Computed values

We ran DFT (r2SCAN) on zinc gold indium oxide (Zn2AuInO4) in P-6m2 and found that its mass that the first step gives off as Zn is 12.9 %. When potassium zinc gallium phosphide (KZnGaP2) in I-4m2 is calculated with DFT (r2SCAN), the mass that the first step gives off as Zn is 27.7 %.